Simulation summary

r2SCAN predicts that ULi2S3 (C2/m, No. 12) has a first-neighbor distance r(Li–S) of 2.66 angstrom and a first-neighbor distance r(U–S) of 2.69 angstrom.
r2SCAN predicts that C14 TbOs$_{2}$ has a nearest-neighbour Os–Os distance of 2.57 angstrom and a first-neighbor distance r(Tb–Os) of 3.10 angstrom.
r2SCAN+rVV10 gives CsSbTe$_{2}$ (P2$_{1}$/c) a first-neighbor distance r(Sb–Te) of 2.78 angstrom and a first-neighbor distance r(Cs–Te) of 3.84 angstrom.
r2SCAN predicts that Ti$_{6}$NiCu (I4/mmm) has a first-neighbor distance r(Ti–Cu) of 2.64 angstrom, a first-neighbor distance r(Ti–Ni) of 2.64 angstrom and a nearest-neighbour Ti–Ti distance of 2.85 angstrom.
r2SCAN predicts that La$_{9}$ScMg$_{2}$ (P4/mmm) has a nearest-neighbour La–La distance of 3.62 angstrom, a first-neighbor distance r(La–Sc) of 3.62 angstrom and a first-neighbor distance r(La–Mg) of 3.63 angstrom.
r2SCAN predicts that Mg$_{3}$Rh$_{2}$P$_{2}$ (Pbcm) has a first-neighbor distance r(Rh–P) of 2.31 angstrom and a first-neighbor distance r(Mg–P) of 2.65 angstrom.
r2SCAN gives ZnRhSnS$_{4}$ (Imma) a first-neighbor distance r(Zn–S) of 2.36 angstrom, a first-neighbor distance r(Rh–S) of 2.38 angstrom and a first-neighbor distance r(Sn–S) of 2.55 angstrom.
r2SCAN predicts that MgRh$_{2}$B (Pmma) has a first-neighbor distance r(Rh–B) of 2.06 angstrom and a first-neighbor distance r(Mg–Rh) of 2.74 angstrom.
r2SCAN+rVV10 gives PuCI (C2/m) a nearest-neighbour C–C distance of 1.34 angstrom, a first-neighbor distance r(Pu–C) of 2.35 angstrom and a first-neighbor distance r(Pu–I) of 3.12 angstrom.
r2SCAN predicts that CeCa2F8 (C2/m, No. 12) has a first-neighbor distance r(Ce–F) of 2.17 angstrom and a first-neighbor distance r(Ca–F) of 2.21 angstrom.
r2SCAN gives NiRu$_{4}$Ir$_{7}$ (P$\bar{1}$) a nearest-neighbour Ir–Ir distance of 2.64 angstrom, a first-neighbor distance r(Ru–Ir) of 2.64 angstrom and a first-neighbor distance r(Ni–Ir) of 2.67 angstrom.
r2SCAN gives Mg$_{2}$VGa$_{3}$ (Cmcm) a nearest-neighbour Ga–Ga distance of 2.56 angstrom, a first-neighbor distance r(V–Ga) of 2.59 angstrom and a first-neighbor distance r(Mg–Ga) of 2.96 angstrom.
r2SCAN predicts that Li3IrO4 (C2/m) has a first-neighbor distance r(Ir–O) of 1.90 angstrom and a first-neighbor distance r(Li–O) of 1.99 angstrom.
r2SCAN+U predicts that Cs$_{2}$NiH$_{4}$F$_{10}$ (P2$_{1}$/c) has a first-neighbor distance r(H–F) of 0.96 angstrom, a first-neighbor distance r(Ni–F) of 1.77 angstrom and a first-neighbor distance r(Cs–F) of 3.06 angstrom.
r2SCAN predicts that TaFeCoPt (Pmmm) has a first-neighbor distance r(Fe–Pt) of 2.64 angstrom and a first-neighbor distance r(Ta–Co) of 2.64 angstrom.
r2SCAN predicts that ZnSn$_{2}$F$_{6}$ (P2$_{1}$/c) has a first-neighbor distance r(Zn–F) of 2.01 angstrom and a first-neighbor distance r(Sn–F) of 2.08 angstrom.
r2SCAN gives Ca$_{2}$PdZn$_{3}$Al$_{4}$ (P$\bar{4}$m2) a first-neighbor distance r(Pd–Al) of 2.52 angstrom, a first-neighbor distance r(Zn–Al) of 2.52 angstrom and a first-neighbor distance r(Ca–Zn) of 3.19 angstrom.
r2SCAN+rVV10 gives MgIn$_{2}$Bi$_{2}$ (Cm) a first-neighbor distance r(Mg–Bi) of 2.99 angstrom, a first-neighbor distance r(In–Bi) of 3.04 angstrom and a nearest-neighbour In–In distance of 3.15 angstrom.
r2SCAN+rVV10 predicts that C$_{16}$H$_{11}$N$_{3}$ (P$\bar{1}$) has a first-neighbor distance r(C–H) of 1.08 angstrom, a first-neighbor distance r(C–N) of 1.16 angstrom, a nearest-neighbour N–N distance of 1.36 angstrom and a nearest-neighbour C–C distance of 1.38 angstrom.
r2SCAN+U predicts that AcCdCr$_{2}$O$_{8}$ (I$\bar{4}$m2) has a first-neighbor distance r(Cr–O) of 1.65 angstrom, a first-neighbor distance r(Ac–O) of 2.48 angstrom and a first-neighbor distance r(Cd–O) of 2.49 angstrom.
r2SCAN predicts that YMg$_{4}$In$_{2}$ (P4$_{2}$/mnm) has a first-neighbor distance r(Mg–In) of 2.87 angstrom and a first-neighbor distance r(Y–In) of 3.36 angstrom.
r2SCAN gives AgMnSe$_{2}$ (P3m1) a first-neighbor distance r(Ag–Se) of 2.53 angstrom and a first-neighbor distance r(Mn–Se) of 2.56 angstrom.
r2SCAN+rVV10 gives FrCuPuSe3 (Cmcm) a first-neighbor distance r(Cu–Se) of 2.41 angstrom, a first-neighbor distance r(Pu–Se) of 2.81 angstrom and a first-neighbor distance r(Fr–Se) of 3.65 angstrom.
r2SCAN+U+rVV10 predicts that MnI$_{2}$·2H$_{2}$O (C2/m) has a first-neighbor distance r(O–H) of 0.97 angstrom, a first-neighbor distance r(Mn–O) of 2.11 angstrom and a first-neighbor distance r(H–I) of 2.59 angstrom.
r2SCAN+rVV10 gives C$_{14}$H$_{10}$Ag$_{2}$N$_{2}$O$_{9}$ (C2/c) a first-neighbor distance r(O–H) of 0.97 angstrom, a first-neighbor distance r(C–H) of 1.08 angstrom, a first-neighbor distance r(O–N) of 1.23 angstrom, a first-neighbor distance r(C–O) of 1.25 angstrom, a nearest-neighbour C–C distance of 1.39 angstrom and a first-neighbor distance r(Ag–O) of 2.11 angstrom.
r2SCAN predicts that Ir$_{3}$PtAl$_{4}$ (P4/mmm) has a first-neighbor distance r(Ir–Al) of 2.59 angstrom and a first-neighbor distance r(Pt–Al) of 2.69 angstrom.
r2SCAN predicts that LiCa$_{3}$P$_{2}$H (Pnma) has a first-neighbor distance r(Li–H) of 2.02 angstrom, a first-neighbor distance r(Ca–H) of 2.31 angstrom and a first-neighbor distance r(Li–P) of 2.46 angstrom.
r2SCAN predicts that Li$_{3}$GaAl$_{2}$O$_{6}$ (C2/m) has a first-neighbor distance r(Al–O) of 1.92 angstrom, a first-neighbor distance r(Ga–O) of 1.98 angstrom and a first-neighbor distance r(Li–O) of 2.07 angstrom.
r2SCAN predicts that K4TcO5 (I4) has a first-neighbor distance r(Tc–O) of 1.75 angstrom and a first-neighbor distance r(K–O) of 2.61 angstrom.
r2SCAN gives Ta$_{3}$Ru$_{4}$Al (P4/mmm) a first-neighbor distance r(Ru–Al) of 2.65 angstrom and a first-neighbor distance r(Ta–Ru) of 2.67 angstrom.
r2SCAN gives K$_{2}$Cd(TeO$_{3}$)$_{2}$ (R$\bar{3}$m) a first-neighbor distance r(Te–O) of 1.86 angstrom, a first-neighbor distance r(Cd–O) of 2.34 angstrom and a first-neighbor distance r(K–O) of 2.72 angstrom.
r2SCAN predicts that Na(O$_{2}$)$_{2}$ (P4/mbm) has a nearest-neighbour O–O distance of 1.26 angstrom and a first-neighbor distance r(Na–O) of 2.45 angstrom.